First-principles data

MoTi2 in I4/mmm, No. 139, (001) facet, d_slab = 18.9 Å
functional: GGA-PBEsol
work function: 3.51 eV

Pd6Ca2As3 in P-62m, No. 189, (10-10) facet, d_slab = 12.6 Å
functional: HSEsol
work function: 4.01 eV

AgCuSb in P4/nmm, (100) surface, 12.5 Å film
functional: HSE
work function: 4.74 eV

MnWVTi in F-43m, No. 216, (110) facet, d_slab = 10.6 Å
functional: BLYP
work function: 4.16 eV

AgPd2Sb in Fm-3m, No. 225, (110) facet, d_slab = 11.4 Å
functional: r2SCAN+SOC
work function: 4.62 eV

Rh2NiZn3 in P-3m1, (10-10) surface, 7.2 Å film
functional: r2SCAN+rVV10
work function: 4.70 eV

YGa3 in Pm-3m, (111) surface, 14.6 Å film
functional: r2SCAN+rVV10
work function: 4.11 eV

HfLa4As5 in I4, No. 79, (100) facet, d_slab = 9.4 Å
functional: HSE
work function: 3.09 eV